First-principles data

compound, symmetry, case, method, computed smallest direct gap [eV]
Mg2AuAlTe4, I-42m, on the lattice of Mg2AgAlTe4, WC, 1.101